NdRu2Ge2 (I4/mmm): theory against experiment

### Lattice constant a
| source | value | notes |
|---|---|---|
| r²SCAN | 4.278 Å | calculated |
| experiment | 4.25 Å | CeAl2Ga2 type |

### Lattice constant c
| source | value | notes |
|---|---|---|
| r²SCAN | 10 Å | calculated |
| experiment | 9.979 Å | CeAl2Ga2 type |